Within r2SCAN, YCN2F [P2_1/m] (at 600 K) is found to have a frequency below which heat is carried in 100 nm grains (50%) of 89 cm-1 and a frequency below which heat is carried in 100 nm grains (90%) of 257 cm-1. indium arsenate [Pnma] (at 300 K) was studied in r2SCAN, where its frequency below which heat is carried in 100 nm grains (50%) equals 67 cm-1 and its frequency below which heat is carried in 100 nm grains (90%) equals 181 cm-1. Within r2SCAN, BaLa2IrO8 [P2/m] (at 300 K) is found to have a frequency below which heat is carried in 100 nm grains (50%) of 75 cm-1 and a frequency below which heat is carried in 100 nm grains (90%) of 307 cm-1. Within r2SCAN, CsNa2Be6B5O15 [C2] (at 300 K) is found to have a frequency below which heat is carried in 100 nm grains (50%) of 342 cm-1 and a frequency below which heat is carried in 100 nm grains (90%) of 602 cm-1. MnGa2TeSe3 [P1] (at 600 K) was studied in r2SCAN+rVV10, where its frequency below which heat is carried in 100 nm grains (50%) equals 40 cm-1 and its frequency below which heat is carried in 100 nm grains (90%) equals 80 cm-1. Within r2SCAN, Ca2P2O7 [P21/c] (at 300 K) is found to have a frequency below which heat is carried in 100 nm grains (50%) of 66 cm-1 and a frequency below which heat is carried in 100 nm grains (90%) of 255 cm-1. Within r2SCAN+U, TiSc2CoO6 [R3] (at 600 K) is found to have a frequency below which heat is carried in 100 nm grains (50%) of 96 cm-1 and a frequency below which heat is carried in 100 nm grains (90%) of 230 cm-1. Within r2SCAN+rVV10, strontium polonide [Fm-3m] (at 600 K) is found to have a frequency below which heat is carried in 100 nm grains (50%) of 47 cm-1 and a frequency below which heat is carried in 100 nm grains (90%) of 68 cm-1. Nb3HfO6 [R-3] (at 600 K) was studied in r2SCAN, where its frequency below which heat is carried in 100 nm grains (50%) equals 67 cm-1 and its frequency below which heat is carried in 100 nm grains (90%) equals 157 cm-1. PtLaSr2O6 [P2_1/c] (at 600 K) was studied in r2SCAN, where its frequency below which heat is carried in 100 nm grains (50%) equals 56 cm-1 and its frequency below which heat is carried in 100 nm grains (90%) equals 157 cm-1. Zn3P2S8 [P-4n2] (at 600 K) was studied in r2SCAN, where its frequency below which heat is carried in 100 nm grains (50%) equals 46 cm-1 and its frequency below which heat is carried in 100 nm grains (90%) equals 72 cm-1. Within r2SCAN+U, TiNiZnO4 [Imma] (at 600 K) is found to have a frequency below which heat is carried in 100 nm grains (50%) of 85 cm-1 and a frequency below which heat is carried in 100 nm grains (90%) of 275 cm-1.